First-principles data

formula, case, theory, remark, log10 of the forward rate constant in s⁻¹ (200 °C), log10 of the forward rate constant in s⁻¹ (300 °C), log10 of the forward rate constant in s⁻¹ (400 °C), log10 of the reaction probability per collision from the gas (300 °C)
dissociation of Ir(acac)3* into Ir(acac)2* and acac* on Ir(111) with 11.2 preadsorbed Al atoms per nm², "1.61 nm² cell, acac: acetylacetonate", harmonic transition-state theory on rev-vdW-DF2, "this method missed its lab check on clean surfaces' barriers; the surface itself rearranges; the layer rearranges into a higher form than its reference, and a lower one may exist; the search may have missed a lower arrangement of the layer; DFT didn't follow the whole path; may be too fast, as any rise to the separated fragments isn't counted", 8.9, 9.7, 10.2, 0.0